Zr substituting for one Ru atom at a depth of 1.3 Å in Al-terminated RuAl(100) | rev-vdW-DF2 | z(Zr) − z(top atoms of clean surface): -1.31 Å | shift of Zr from its lattice site: 0.05 Å | Zr–Al nearest-neighbour distance: 2.76 Å | Zr–Ru nearest-neighbour distance: 2.78 Å | Zr Bader charge: 1.03 e | maximum host-atom displacement: 0.30 Å
tetragonal P42/nmc ZrO$_{2}$ co-doped with V on 12.5% of cation sites and N on 6.25% of anion sites, fully relaxed, single Zr$_{28}$V$_{4}$O$_{60}$N$_{4}$ SQS | r2SCAN+rVV10 (remark: the tetragonal cell is distorted, and is tetragonal only on average) | ρ: 5.827 g cm⁻³ | effective polar phonon frequency: 257 cm-1
non-crystalline Si$_{3}$N$_{4}$ with 4.3 surface NH$_{2}$ and 4.3 surface NH per square nanometer, reaction N-H* + Hf(NMe2)4 → N-Hf(NMe2)3* + HNMe2 (Hf(NMe2)4 = tetrakis(dimethylamido)hafnium) at a full inhibitor layer of 1,2,4-triazole (bound by triazole + NH2* → C2H2N3* + NH3; 3.4 per nm²), less one molecule per cell,, surface cell area 1.16 nm², p = 10 Pa | transition-state theory on rev-vdW-DF2//r2SCAN+rVV10 (remark: not checked against measurements; its edge-sharing tetrahedra may be unusually reactive; one patch of a glass that a learned potential made; the slab has a lower form; with estimated vibrations) | log10 of the net rate per site in s⁻¹ at 150 °C, ignoring competing reactions: -7.5 | log10 of the net rate per site in s⁻¹ at 250 °C, ignoring competing reactions: -7.2 | log10 of the net rate per site in s⁻¹ at 350 °C, ignoring competing reactions: -7.1
gas-phase release of a singly charged sulfur cation from WSCl$_{2}$⁺ to form WCl$_{2}$ | ωB97M-V//ωB97X-D3(BJ) (remark: not checked against measurements; a ground state's spin is unsure) | dissociation energy at 0 K: 7.48 eV
NiSi$_{2}$ [Fm-3m], Ni-on-Si antisite defect | PBEsol + dilute-defect thermodynamics (remark: not checked against measurements; the real crystal may never be dilute in its defects) | effective E$_{f}$ of the defect in stoichiometric material at low T: 0.97 eV
an isolated pair of neutral Ga and Ir atoms, lowest electronic state found, classical scattering by the repulsive part of the potential, Ir striking Ga at rest, by laboratory energy | scalar-relativistic r2SCAN (remark: not checked against measurements) | nuclear stopping cross-section S$_{n}$(E) at E = 376 eV: 663 eV Å² | nuclear stopping cross-section S$_{n}$(E) at E = 1127 eV: 1290 eV Å² | nuclear stopping cross-section S$_{n}$(E) at E = 3757 eV: 2450 eV Å² | nuclear stopping cross-section S$_{n}$(E) at E = 11271 eV: 4160 eV Å²
a (110) superlattice of rock-salt MgO and BeO, 7 and 1 cation planes in turn, stress-free, space group Pm, pseudocubic axes a ≤ b, single domain at 0 K and fixed strain | GGA-PBEsol (remark: not checked against measurements; r2SCAN+rVV10 misses the rise in permittivity seen in real (Be,Mg)O films) | lowest principal static dielectric constant: 9.45 | median eigenvalue of the static permittivity tensor ε$_{s}$: 9.75 | largest principal static dielectric constant: 10.6
amorphous InGaZnO4, In atom (bonded to 4 O and 1 H; to 5 O without the defect; 2.01 Å from the defect) at an O vacancy holding one H (charge +1; as H on metal; the missing O was bonded to 1 In and 2 Zn; nearest metals Zn at 2.0 Å, In at 2.1 Å, Zn at 2.3 Å, Ga at 2.8 Å and Ga at 3.0 Å) | r²SCAN (remark: not checked against measurements; a learned potential made the glass; without the cell's charged background, about 0.2 eV higher per unit of positive charge; with the core hole its sign may differ) | initial-state In 1s core-level shift (CLS) from the mean In binding energy in the defect-free film: 0.60 eV | ΔE$_{B}$(In 1s, initial state) with respect to the same site in the defect-free cell: 0.48 eV
Ni$_{2}$Si [Pnma], one C atom captured by the Ni monovacancy, lowest in energy of the symmetry-distinct Ni sites, C coordination: 3 Ni + 3 Si, incl. vacancy formation relative to elemental Ni, CH$_{4}$ reacting to give trapped C and free H$_{2}$ | r2SCAN+rVV10 on rescaled r2SCAN geometries (remark: not checked against measurements) | energy of solution ΔE$_{sol}$ (ZPE not included): 4.88 eV | E$_{sol}$ incl. r2SCAN ZPE: 4.31 eV
CF$_{3}$COOH adsorbed on OH-terminated amorphous SiO$_{2}$ (4.1 OH nm⁻²), molecular adsorbate, areal density 0.69 nm⁻² | rev-vdW-DF2//r2SCAN+rVV10 (remark: the same calculation in r2SCAN+rVV10 missed its lab check; one small patch, and a learned potential made the glass; the surface is metastable, as it has a lower form) | adsorbate binding energy E$_{b}$ (more negative = stronger binding): -0.92 eV
TaN [P-6m2], isostructural with WC, tensile axis [0001], superposed isotropic pressure held at 4 GPa, remaining stresses relaxed, stress and strain with respect to the hydrostatically compressed crystal | RPBE (remark: past the first instability in r2SCAN) | true stress at 17.5% tensile strain: 88.5 GPa | true stress at 20% tensile strain: 95.3 GPa | true stress at 22.5% tensile strain: 100.9 GPa | true stress at 25% tensile strain: 105.3 GPa | true stress at 27.5% tensile strain: 108.4 GPa | true stress at 30% tensile strain: 110.1 GPa
CHCHCHCHCH(ads) → CHCHCH(ads) + C$_{2}$H$_{2}$(ads) on CoSi$_{2}$(111) with Si termination | harmonic transition-state theory on optB88-vdW//rev-vdW-DF2 (remark: the same calculation in rev-vdW-DF2 missed its lab check on barriers) | log10(k$_{1}$/s⁻¹), forward step, T = 200 °C: 3.5 | log10(k$_{1}$/s⁻¹), forward step, T = 300 °C: 5.2 | log10(k$_{1}$/s⁻¹), forward step, T = 400 °C: 6.3 | log10 of the reverse reaction rate per site in s⁻¹ at unit coverages and 300 °C: 3.6